DFT results

formula & space group & system & measured & functional & remark & result \\
\hline
ErLa2Mn8C6 & Fmmm & - & - & GGA-PBE & - & a-axis lattice constant 5.096 Å; unit-cell parameter b 9.493 Å; lattice constant c 16.25 Å \\
thallium bismuth sulfide (TlBiS2) & No. 166 & - & band gap = 0.4 eV & HSE06@PBE & - & theoretical lowest direct band-gap energy E_dir 0.905 eV \\
AlGa2PAs2 & No. 119 & (001) biaxial strain, ε = +2% & - & GGA-PBE & doubtful & static dielectric constant ε0 14.5 \\
BiCrSrBaSe6 & No. 216 & - & - & MACE-MPA-0 (machine-learned potential) & - & V/N 29.3 Å3/atom \\
hexagonal Mg2Ni & P6222 & +0.5% biaxial strain in the (11-20) plane & - & r²SCAN & - & theoretical E_gap 0.00 eV \\
VTaTe2 & No. 166 & - & - & TPSS & - & density of states within about 0.2 eV of the Fermi energy 1.196 states/eV per atom; mean Fermi velocity ⟨vF⟩ 3.230 10⁵ m/s \\
Sn2OF2 & No. 12 & (001) biaxial strain, ε = -0.5% & - & rev-vdW-DF2 & doubtful: the k-points may have missed a band edge, or a crossing of bands & hole effective mass mh* harmonically averaged over directions 0.841 m₀ \\
Ba2BiTaO6 & P4/mmm & - & - & GGA-PBEsol & - & density of states within about 0.2 eV of the Fermi energy 0.085 states/eV per atom \\
Ac2ZnSn & Fm-3m & +1% biaxial strain in the (001) plane, other dimensions held & - & MACE-MPA-0 (machine-learned potential) & - & min. optical phonon freq. at Γ (imag. as negative) 67.84 cm⁻¹ \\
cubic BaTiO3 & Pm-3m & - & band gap = 3.41 eV (thermal gap from high-temperature equilibrium conductivity (above 600 C), conductivity minimum vs PO2) & GW (G0W0 from PBE) & - & theoretical lowest direct band-gap energy E_dir 3.193 eV \\
TlCsI3 & No. 221 & - & - & SevenNet-0 (machine-learned potential) & - & V/N 49.4 Å3/atom \\
Au3Br2I & No. 139 & - & - & MACE-MPA-0 (machine-learned potential) & doubtful: it relaxed to a cell whose proportions differ from the given one's by over 8% & V/N 27.0 Å3/atom \\
Li2Sn2O5 & Ccc2 & +1.5% uniaxial strain along [010], other dimensions held & - & GGA-PBEsol & - & electron band mass 0.42 m₀ \\
InGaAlAs3 & Fdd2 & - & - & GGA-PBEsol & - & V/N 24.5 Å3/atom \\
ordered Si0.375Ge0.625 & No. 215 & - & - & PET-MAD-S 1.6 (machine-learned potential) & - & V/N 21.8 Å3/atom \\
ReMoS2Te2 & No. 156 & (0001) biaxial strain, ε = -3% & - & PBE+D3(BJ) & doubtful & strain energy 20.92 meV atom⁻¹ \\
t-hafnium oxide & - & under uniaxial strain of +1.6% in the [100] direction, other dimensions fixed & - & r²SCAN & - & avg. NN distance rNN 2.064 Å; distance from oxygen to the closest atom in its first coordination shell 2.059 Å; maximum distance from O to its first-shell neighbors 2.074 Å \\
GeC3Si6 & No. 8 & (001) biaxial strain, ε = -1% & - & GGA-PBEsol & - & V/N 13.9 Å3/atom \\
Pd3Co & No. 194 & - & Pd3Co (phase not stated): saturation moment per atom = 0.85 μB (extrapolated to 0 K and infinite field, magnetic induction) & GGA-PBEsol & - & magnetization M 0.78 μ_B/atom \\
InRuLa2O6 & No. 87 & - & - & GGA-PBEsol & - & density of states within about 0.2 eV of the Fermi energy 0.545 states/eV per atom; spin polarization near EF -97.76 %; largest local magnetic moment (spin contribution) 0.745 Bohr magnetons \\
ReW2S6O3 & No. 65 & - & - & GGA-PBE & - & formation energy -0.69 eV atom⁻¹ \\
ordered GaP0.4As0.6 & No. 160 & +1.5% [11-20] uniaxial strain & - & GGA-PBEsol & - & V/N 21.8 Å3/atom \\
AlB5N6 & No. 38 & - & - & HSE06 & - & theoretical E_gap 3.81 eV \\
ordered NaTa0.5Nb0.5O3 & No. 148 & - & - & WC & - & V/N 11.9 Å3/atom \\